compound & symmetry & system & functional & result & experimental value \\
\hline
MoNCl₃ & P1̄ & two-dimensional crystal, 1 ML & N12 & theoretical direct band gap 1.728 eV & - \\
CuGePSe & R3m & (11-20) surface, 9.6 Å film & HSE06 hybrid DFT & theoretical direct band gap 0.789 eV & - \\
BaZnO₂ (100) surface & Pna2₁ & 12.6-Å-thick slab & r2SCAN+D3(BJ) & theoretical direct band gap 2.177 eV & - \\
Cd₄HgS₃Te₂ (010) surface & Cm & 4.3-Å-thick slab & HISS & theoretical direct band gap 3.092 eV & - \\
Bi₂Sb₂S₃Te₃ & Pm & - & PBEsol+D3(BJ) & theoretical direct band gap 0.449 eV & - \\
MgZnSe2 & Pna21 & (110) surface, 10.7 Å film & DFT (PBEsol) & theoretical direct band gap 1.942 eV & - \\
CsAu₂P & Cmcm & - & HSE12s & theoretical direct band gap 1.633 eV & - \\
Sc3GaN4 & C2/m & (010) surface, 4.7 Å film & HSE12+SOC & theoretical direct band gap 1.802 eV & - \\
Sc₂Te₃ & Fddd & - & mBEEF & theoretical direct band gap 0.477 eV & - \\
RbCl2F & Cm & - & DFT (PBEsol) & theoretical direct band gap 2.952 eV & - \\
rutile MgF₂ (110) surface & - & 9.8-Å-thick slab & HSE06 hybrid DFT & theoretical direct band gap 8.139 eV & bulk MgF2 (P42/mnm): optical gap = 11.8 eV (single crystal) \\
Sc₃BC₃ (110) surface & P4/mmm & 4.7-Å-thick slab & HSE06 hybrid DFT & theoretical direct band gap 0.523 eV & - \\
Rb2Te5 & C2/m & - & GW (G0W0@r2SCAN) & theoretical direct band gap 1.514 eV & - \\
Cd₃S₂Se & P6₃mc & - & DFT-LDA & theoretical direct band gap 0.537 eV & - \\
CsVCl₆ & C2/m & - & HSE06 hybrid DFT & theoretical direct band gap 2.068 eV & - \\
Cd₄ZnS₄Te (010) surface & Imm2 & 8.3-Å-thick slab & HSE06 hybrid DFT & theoretical direct band gap 1.737 eV & - \\
InSnBr₃ (112̄0) surface & R3̄ & 7.8-Å-thick slab & HLE17 & theoretical direct band gap 2.624 eV & - \\
In₂BSb₃ (100) surface & I4̄m2 & 4.2-Å-thick slab & HSEsol & theoretical direct band gap 0.600 eV & - \\
SiSn & P4322 & - & GW (G0W0@r2SCAN) & theoretical direct band gap 0.467 eV & - \\
NaAg2AsO4 & I-42m & - & HSE06 hybrid DFT & theoretical direct band gap 2.319 eV & - \\
HfMo₂O₈ & P3̄m1 & two-dimensional crystal, 1 ML & HSE06 hybrid DFT & theoretical direct band gap 4.955 eV; direction-averaged hole mass mh (harmonic mean) 5.190 m0 & - \\
MgCuAs (112̄0) surface & P3m1 & 4.1-Å-thick slab & HSE06 hybrid DFT & theoretical direct band gap 1.436 eV & - \\
Rb2CaZn2Se4 & C2/m & (010) surface, 8.2 Å film & DFT-LDA & theoretical direct band gap 1.101 eV & - \\
chalcopyrite ZnGeN₂ (110) surface & - & 8.0-Å-thick slab & HSEsol & theoretical direct band gap 2.647 eV & bulk ZnGeN2 (Pna21): band gap = 3.2 eV \\